C1 N3 V2 W2 [Pmm2] by r²SCAN => volume 10 Å³/atom
Be5 Mg1 S2 Te4 [P3m1], +3% [0001] uniaxial strain, lateral dimensions fixed by CHGNet 0.3.0+D3(BJ) (machine-learned potential) (remark: without LO-TO splitting) => highest phonon wavenumber at q = 0 (without LO–TO splitting) 585 cm⁻¹
Ca1 Eu1 La2 Mg2 [I4/mmm] by MACE-MPA-0 (machine-learned potential) => E_f 0.0 eV per atom
Ga1 Ru2 Y3 [P4/mmm] by PBEsol => mass per unit volume 7.448 g/cm^3, nearest-neighbor distance averaged over all atoms 2.924 Å, a-axis length 3.425 Å, lattice constant c 10.23 Å, mean bond length between the Ga site and its 14 nearest neighbours 3.211 Å
CoCuAl [I4mm] by HSE06 (remark: doubtful: it includes the strain energy of another functional's geometry) => E_f 0.0 eV per atom
Co1 Cu1 Sn4 [P4/mmm] by PBEsol => bulk resistivity at room temperature 15 μΩ-cm
F6 Li1 Rb1 Zn1 [P312], at the lattice parameters of RbLiHgF6 by TASK (remark: doubtful: a missing or small moment may come from starting with too little spin, or none) => density of states within about 0.2 eV of the Fermi energy 1.313 states/eV per atom
C1 N2 Nb2 Ta1 [Amm2] by PBEsol => K_0 327 GPa
Ag1 Ir2 Mg3 [P4/mmm] by PBEsol => E_f -0.2 eV per atom
Au1 Ga2 V1 [P4/mmm] by HSE06 => K_0 142 GPa
nickel monosilicide (NiSi) [Pmmn] by r²SCAN => lowest zone-center optical phonon frequency (negative if imaginary) 163.6 cm⁻¹, dimensionless electron–phonon coupling λ_el-ph 0.147, electronic mean free path at T = 300 K 21.17 nm
CaZnAl [P4/nmm] by PET-OMAD-S (machine-learned potential) => volume 22 Å³/atom